DFT results

PBEsol run on WTaN2 (P-6m2), neutral N vacancy, 36-atom cell, from the pure elements finished: formation energy E_f = 1.73 eV
rSCAN run on Mg5ZnS6 (Cmmm), neutral Mg vacancy (site 3 of 3), 24-atom cell, from the pure elements (remark: doubtful: it includes the strain energy of another functional's geometry) finished: formation energy E_f = 5.66 eV
MACE-MPA-0 (machine-learned potential) run on hafnium niobium titanium oxide HfNbTi₂O₈ (Cmm2), neutral vacancy on the Ti sublattice (site 2 of 2), 24-atom cell, from the pure elements finished: formation energy E_f = 8.83 eV
PET-OMAD-S (machine-learned potential) run on scandium gold gallium telluride Sc₂AuGaTe₅ (P3m1), neutral vacancy on the Te sublattice (site 3 of 5), 36-atom cell, from the pure elements (remark: doubtful: it includes the strain energy of another functional's geometry) finished: formation energy E_f = 1.53 eV
revPBE run on Na₄Mg₄Sb₃P (Cm), neutral vacancy on the Na sublattice (site 4 of 4), 48-atom cell, from the pure elements (remark: doubtful: it includes the strain energy of another functional's geometry) finished: formation energy E_f = 1.48 eV
PBEsol run on intermetallic LaAg₂ (Fd-3m), neutral antisite Ag on the La sublattice, 24-atom cell, Ag-rich finished: formation energy E_f = -0.50 eV
PBEsol run on intermetallic Ti₂AlCu (P4/mmm), neutral H interstitial, 32-atom cell, from the pure elements finished: formation energy E_f = -0.42 eV
SCAN run on alpha-LiAlO2 (R-3m), neutral H interstitial, 28-atom cell, from the pure elements (remark: doubtful: it includes the strain energy of another functional's geometry) finished: formation energy E_f = 3.77 eV
PBEsol run on elemental silicon (R-3m), neutral native Si interstitial, under +1% of biaxial strain in the (111) plane, 32-atom cell, from the pure elements finished: formation energy E_f = 3.22 eV
PBEsol run on tantalum disilicide (P3₂12), neutral vacancy on the Si sublattice (site 1 of 2), 27-atom cell, Si-rich finished: formation energy E_f = 2.52 eV
PBE run on HfTi2ZrS8 (P2/m), neutral Hf-on-Ti antisite (site 1 of 2), 24-atom cell, from the pure elements (remark: doubtful: it includes the strain energy of another functional's geometry) finished: formation energy E_f = -0.68 eV
revTPSS run on Ge3Si (P3m1), neutral Ge vacancy (site 2 of 6), 32-atom cell, Ge-rich (remark: doubtful: it includes the strain energy of another functional's geometry) finished: formation energy E_f = 2.29 eV